We ran DFT-PBEsol on SrCa8Pd6 in R-3 and found that its heat of formation is -0.5 eV per atom.
We ran DFT-PBEsol on a thin film exposing the (10-10) face of Hf2AlB6 (~9 Å thick ({11-20} of the parent hexagonal lattice)) and found that its calculated E_gap is 0.0 eV.
We ran PET-OMat-S (machine-learned potential) on ordered Hg0.2Mg0.1Zn0.7Se0.2Te0.8 in Cm and found that its Voigt–Reuss–Hill shear modulus is 18.10 GPa, its E_VRH is 47.19 GPa, its highest phonon frequency at q = 0 for the cell used in the calculation is 244.6 1/cm, its ΔE_mix vs. R3m HgZn4SeTe4 and R3m HgMg4SeTe4 is -12.81 meV per atom, its Poisson's ratio from the Hill-averaged bulk and shear moduli is 0.304 and its polycrystalline longitudinal sound velocity is 3.360 km s⁻¹.
We ran DFT (r2SCAN) on W substituting for Ta in Ta4CuGa in P4/mcc (1 in 16) and found that its density of states within about 0.4 eV of the Fermi energy is 0.690 states/eV per atom.
We ran DFT-PBEsol on NaCl-type AmP(001) (8.4 Å thick layer) and found that its spin polarization around the Fermi energy is 99.28 % and its maximum spin magnetic moment on a single atom is 5.839 μB.
We ran DFT (r2SCAN) on aluminum replacing gallium (Al_Ga) (next to 1 Ga and 3 Ir) in Sc3IrGa3 in C2/m (1-in-18 replacement) and found that its substitutional energy is -0.1 eV.
When Pb3Sn2SeTe4(100) in I4/mmm (8.9 Å thick layer) is calculated with DFT (LDA), the valence band maximum below the vacuum level is 4.6 eV.
We ran DD-RSH-CAM on germanium replacing aluminum (Ge_Al) in Li5AlS4 in P2_1/m (1-in-4 replacement) and found that its calculated widest gap in the density of states around E_F is 2.314 eV, its calculated HOMO-LUMO energy gap ΔE_HL is 1.616 eV, its cell spin magnetic moment is 1 μB and its maximum spin magnetic moment on a single atom is 0.195 μB.